LDA gives the LiFeN (100) surface [Pmn21] (t_film = 7.1 Å) a D(E) averaged from about 0.2 eV below to about 0.2 eV above E_F of 0.531 states/eV per atom, a spin polarization near E_F of -45.02 % and a highest spin magnetic moment among all atomic sites of 1.968 μ_B.
r²SCAN+SOC predicts that a neutral hydrogen interstitial (H_i) in Sc2HfRu3 [P4/mmm] (24-atom cell, chemical potentials of the pure elements) has an E_f of -0.8 eV.
PBEsol predicts that the (001) surface of RbSrCl3 [Pnma] (3.8 Å film) has a valence band maximum below the vacuum level of 6.2 eV.
PBEsol gives Ni8Al [I4/mmm] a polycrystalline transverse sound velocity of 3.405 km/s and a Debye characteristic temperature from elastic data of 515.8 K.
r²SCAN+SOC gives a tungsten dopant on a copper site (W_Cu) in Cu3AsS4 [P-43m] (site fraction 1/12) (remark: doubtful: it includes the strain energy of another functional's geometry) an energy of substitution of 0.3 eV.
PBEsol gives a bismuth dopant on a selenium site (Bi_Se) (site 1 of 2) in BeCdSe2 [Pna21] (site fraction 1/16) a M_tot per cell of 1 μ_B and a highest spin magnetic moment among all atomic sites of 0.171 μ_B.
LDA predicts that Cu substituting for Rh in Sr2Rh2Ga3 [C2/m] (1 in 8) (remark: doubtful: it includes the strain energy of another functional's geometry) has an energy of substitution of 1.2 eV.
HISS gives the BaCu2HfSe4 (001) surface [I222] (t_film = 12.7 Å) a valence band maximum below the vacuum level of 6.1 eV.